Calculated properties

vanadium aluminum carbide (V₂AlC) [No. 194], Zr diffusion by exchange with a vacancy, substitutional on the Al site, paired with V_Al by optB86b-vdW on r2SCAN geometries (remark: not checked against measurements; an upper bound; activation energies built on it missed their lab check) => barrier to migration parallel to the (001) plane 0.82 eV, energy of the highest solute–vacancy exchange transition state above the lowest-energy solute–vacancy pair 0.69 eV
diffusion of the pair of substitutional Mn and a vacancy on Al sites along the Σ5 (210)[001] symmetric tilt grain boundary in L12 Al3Sc by RPBE (remark: not checked against measurements) => migration energy along [001] 0.95 eV, migration energy along [12̄0] 1.53 eV, minimum migration barrier over directions, relative to the bulk value -0.13 eV, migration barrier in the easiest direction minus the bulk's, plus the segregation energy -1.52 eV
IrSi [Pnma], Pd migration by the vacancy mechanism, on Ir's site, paired with a vacancy of Ir, axes b < a < c by RPBE on r2SCAN geometries (remark: not checked against measurements; an upper bound; activation energies built on it missed their lab check) => migration energy along [010] 2.77 eV, upper limit of the migration energy within the (100) plane 2.96 eV, upper limit on the migration energy for diffusion in all three dimensions 2.96 eV, energy of the highest solute–vacancy exchange transition state above the lowest-energy solute–vacancy pair 2.75 eV
Ni [Fm-3m], Au migration by the vacancy mechanism, path: the lowest for long-range travel, on Ni's site, paired with a vacancy of Ni by RPBE => diffusion energy barrier 1.09 eV
Ta₅N₆ [No. 193], Ag hopping between interstitial positions by RPBE on r2SCAN geometries (remark: not checked against measurements; a lower path may be missing; may be a little too low, as the path may rely on the cell's periodic images) => barrier to migration parallel to the (001) plane 3.57 eV, upper limit on the migration energy for diffusion in all three dimensions 6.08 eV, solution energy at the highest saddle point, relative to bulk Ag 8.32 eV
diffusion of the pair of substitutional Mg and a vacancy on Ni sites in bulk CsCl-type NiAl by RPBE (remark: not checked against measurements) => energy barrier for migration 2.42 eV
diffusion of the interstitial B along the Σ5 (310)[001] symmetric tilt grain boundary in θ-CuAl2 by DFT-r2SCAN (remark: not checked against measurements; a path might leave an antisite behind; some host atoms leave their sites in the lowest form) => migration energy along [13̄0] 1.52 eV, minimum migration barrier over directions, relative to the bulk value 0.33 eV, migration barrier in the easiest direction minus the bulk's, plus the segregation energy 0.01 eV
periclase (magnesium oxide), Sb hopping between interstitial positions, path: the lowest for long-range travel, charge -1 by DFT-PBEsol (remark: not checked against measurements) => diffusion energy barrier 0.79 eV, migration volume (positive if pressure raises the barrier) 4.3 Å3, dE_m/dε for in-plane biaxial strain, (001) plane (ε > 0 in tension, min. over orientations) -101 meV/%, strain derivative of the migration barrier for biaxial strain in the (001) plane (tensile positive), maximum over orientations -37 meV/%, smallest signed change in migration barrier per unit tensile strain over all orientations, uniaxial stress along [110] -121 meV/%, largest (most positive) strain coefficient of the migration energy among orientations, under uniaxial tension along [110] 26 meV/%
zirconium carbide (ZrC) [No. 225], Ge hopping between interstitial positions by RPBE on r2SCAN geometries (remark: not checked against measurements) => Em (3D) 3.01 eV, solution energy at the highest saddle point, relative to bulk Ge 8.49 eV, energy cost of the true interstitial over the most stable form, where it replaces a host atom on its site 1.33 eV, Em for the direct interstitial mechanism, solute never residing on a host site 1.68 eV
rhombohedral lanthanum aluminate [No. 167], C hopping between interstitial positions, path: the lowest for long-range travel, charge -2 by DFT-HSE06 (remark: not checked against measurements) => diffusion energy barrier 2.26 eV
diffusion of the pair of substitutional S and a vacancy on Si sites along the coincidence interface of tetragonal MoSi2(110) with Ti-terminated TiN(111), 4:9 surface unit cells, twist angle 0.1°, in-plane strain in TiN of 0.9% and 0.6% by DFT-PBEsol (remark: the same calculation in r2SCAN missed its lab check; an idealized interface) => migration energy along [1̄11] 2.91 eV, activation energy for in-plane migration normal to [1̄11] 2.91 eV, minimum migration barrier over directions, relative to the bulk value 1.79 eV, migration barrier in the easiest direction minus the bulk's, plus the segregation energy 0.06 eV
palladium silicide (Pd₂Si) [No. 189], Be diffusion by exchange with a vacancy, substitutional on the Pd site, paired with V_Pd by PBEsol on r2SCAN geometries (remark: not checked against measurements; the whole cell distorts, so it may depend on the cell's size; activation energies built on it missed their lab check) => barrier to migration parallel to the (001) plane 1.01 eV, upper limit on the migration energy for diffusion in all three dimensions 1.16 eV, energy of the highest solute–vacancy exchange transition state above the lowest-energy solute–vacancy pair 0.54 eV
rhenium (Re) [No. 194], Ir diffusion by exchange with a vacancy, substitutional on the Re site, paired with V_Re by optB86b-vdW on r2SCAN geometries (remark: not checked against measurements) => Em (3D) 2.35 eV, energy of the highest solute–vacancy exchange transition state above the lowest-energy solute–vacancy pair 2.35 eV, vacancy–solute binding energy, positive for attraction 0.05 eV
ruthenium monosilicide (RuSi) [No. 221], Mn diffusion by exchange with a vacancy, substitutional on the Si site, paired with V_Si by optB86b-vdW on r2SCAN geometries (remark: not checked against measurements; activation energies built on it missed their lab check) => Em (3D) 3.02 eV, energy of the highest solute–vacancy exchange transition state above the lowest-energy solute–vacancy pair 3.02 eV
TiTaN₂ [No. 141], Mn diffusion by exchange with a vacancy, alloy with ordered site occupancy, diffusing atom at a N lattice site, forming a pair with a missing N atom by optB86b-vdW on r2SCAN geometries (remark: not checked against measurements; a lower path may be missing; activation energies built on it missed their lab check) => Em (3D) 2.02 eV, energy of the highest solute–vacancy exchange transition state above the lowest-energy solute–vacancy pair 1.04 eV
vanadium nitride (VN) [No. 187], Mo hopping between interstitial positions by PBEsol on r2SCAN geometries (remark: not checked against measurements; a lower path may be missing) => barrier to migration parallel to the (001) plane 2.59 eV, upper limit on the migration energy for diffusion in all three dimensions 3.18 eV, solution energy at the highest saddle point, relative to bulk Mo 13.23 eV, Em for the direct interstitial mechanism, solute never residing on a host site 1.47 eV
OsAl [No. 221], K diffusion by exchange with a vacancy, substitutional on the Os site, paired with V_Os by optB86b-vdW on r2SCAN geometries (remark: not checked against measurements; an upper bound; activation energies built on it missed their lab check) => Em (3D) 3.02 eV, energy of the highest solute–vacancy exchange transition state above the lowest-energy solute–vacancy pair 0.33 eV
diffusion of the pair of substitutional Cl and a vacancy on Co sites along the coincidence interface of Si-terminated CoSi2(111) with Si-terminated 3C-SiC(111), 9:13 surface unit cells, twist angle 13.9°, in-plane strain in SiC of 1.5% and 1.5% by DFT-PBEsol (remark: the same calculation in r2SCAN missed its lab check; an idealized interface; a path might leave an antisite behind; a lower path may exist) => migration energy along [1̄01] 2.88 eV, migration energy along [12̄1] 2.88 eV, minimum migration barrier over directions, relative to the bulk value 0.26 eV, migration barrier in the easiest direction minus the bulk's, plus the segregation energy -2.03 eV
molybdenum disilicide (MoSi₂) [No. 139], Rh diffusion by exchange with a vacancy, substitutional on the Mo site, paired with V_Mo by optB86b-vdW on r2SCAN geometries (remark: not checked against measurements; an upper bound; activation energies built on it missed their lab check) => barrier to migration parallel to the (001) plane 5.65 eV, upper limit on the migration energy for diffusion in all three dimensions 6.90 eV, energy of the highest solute–vacancy exchange transition state above the lowest-energy solute–vacancy pair 3.61 eV
RuTi [Pm-3m], K migration by the vacancy mechanism, on Ru's site, paired with a vacancy of Ru by PBEsol on r2SCAN geometries (remark: not checked against measurements; activation energies built on it missed their lab check) => Em (3D) 4.14 eV, energy of the highest solute–vacancy exchange transition state above the lowest-energy solute–vacancy pair 4.14 eV
diffusion of the Co self-interstitial along the coincidence interface of B20 CoSi(001) with Ti(0001), matched at 6:15 surface cells, rotated by 0°, Ti strained by 3.4% and -0.5% by RPBE (remark: the same calculation in r2SCAN missed its lab check; an idealized interface; not relaxed in its magnetic state; the interface was relaxed in a higher electronic state) => migration energy along [100] 1.53 eV, migration energy along [010] 1.66 eV, minimum migration barrier over directions, relative to the bulk value 0.31 eV, migration barrier in the easiest direction minus the bulk's, plus the segregation energy -4.06 eV
hexagonal germanium dioxide, V_O-mediated Cl_O diffusion, path: the lowest for long-range travel along one line, charge +3 by DFT-PBEsol (remark: the pair may not be bound; not checked against measurements) => diffusion energy barrier 2.18 eV
Ru₂Al₃ [No. 139], Cu diffusion by exchange with a vacancy, substitutional on the Al site, paired with V_Al by PBEsol on r2SCAN geometries (remark: not checked against measurements; an upper bound; activation energies built on it missed their lab check) => barrier to migration parallel to the (001) plane 0.83 eV, upper limit on the migration energy for diffusion in all three dimensions 2.43 eV, energy of the highest solute–vacancy exchange transition state above the lowest-energy solute–vacancy pair 0.41 eV
diffusion of the interstitial H along the coincidence interface of Si-terminated NiSi2(111) with Ti-terminated TiN(111), matched at 7:12 surface cells, rotated by 10.9°, TiN strained by -2.8% and -2.8% by RPBE (remark: the same calculation in r2SCAN missed its lab check; an idealized interface) => migration energy along [1̄01] 1.01 eV, migration energy along [12̄1] 1.01 eV, minimum migration barrier over directions, relative to the bulk value 0.83 eV, migration barrier in the easiest direction minus the bulk's, plus the segregation energy -0.99 eV
ZrN [Fm-3m], Be migration by the vacancy mechanism, on N's site, paired with a vacancy of N by PBEsol on r2SCAN geometries (remark: not checked against measurements; activation energies built on it missed their lab check) => Em (3D) 3.13 eV, energy of the highest solute–vacancy exchange transition state above the lowest-energy solute–vacancy pair 3.13 eV
molybdenum monocarbide (MoC) [No. 187], Bi diffusion by exchange with a vacancy, substitutional on the C site, paired with V_C by optB86b-vdW on r2SCAN geometries (remark: not checked against measurements; activation energies built on it missed their lab check) => barrier to migration parallel to the (001) plane 3.57 eV, upper limit on the migration energy for diffusion in all three dimensions 4.67 eV, energy of the highest solute–vacancy exchange transition state above the lowest-energy solute–vacancy pair 3.57 eV
tungsten carbide (WC) [No. 187], Au hopping between interstitial positions by RPBE on r2SCAN geometries (remark: not checked against measurements) => barrier to migration parallel to the (001) plane 2.40 eV, upper limit on the migration energy for diffusion in all three dimensions 4.15 eV, solution energy at the highest saddle point, relative to bulk Au 15.56 eV, energy cost of the true interstitial over the most stable form, where it replaces a host atom on its site 1.01 eV, Em for the direct interstitial mechanism, solute never residing on a host site 4.55 eV
Ti₂AlN [No. 194], Ga diffusion by exchange with a vacancy, substitutional on the Al site, paired with V_Al by DFT-r2SCAN (remark: not checked against measurements; activation energies built on it missed their lab check) => barrier to migration parallel to the (001) plane 0.78 eV, energy of the highest solute–vacancy exchange transition state above the lowest-energy solute–vacancy pair 0.67 eV
diffusion of the pair of substitutional S and a vacancy on Ru sites along the Σ9 (221)[1-10] symmetric tilt grain boundary in CsCl-type RuAl by DFT-PBEsol (remark: not checked against measurements; a path might leave an antisite behind) => migration energy along [11̄0] 1.79 eV, migration energy along [114̄] 3.06 eV
CuAu-I ordered InGaAs₂, Pd hopping between interstitial positions, an ordered alloy, path: the lowest for long-range travel within one plane, charge 0 by DFT-HSE06 (remark: not checked against measurements) => diffusion energy barrier 0.19 eV
osmium (Os) [No. 194], Mg diffusion by exchange with a vacancy, substitutional on the Os site, paired with V_Os by RPBE on r2SCAN geometries (remark: not checked against measurements) => barrier to migration parallel to the (001) plane 2.97 eV, upper limit on the migration energy for diffusion in all three dimensions 3.08 eV, energy of the highest solute–vacancy exchange transition state above the lowest-energy solute–vacancy pair 0.98 eV, vacancy–solute binding energy, positive for attraction 0.37 eV
niobium disilicide (NbSi₂) [No. 180], Ni hopping between interstitial positions by DFT-r2SCAN (remark: not checked against measurements) => migration energy along [100] 2.24 eV, Em (3D) 2.50 eV, solution energy at the highest saddle point, relative to bulk Ni 3.08 eV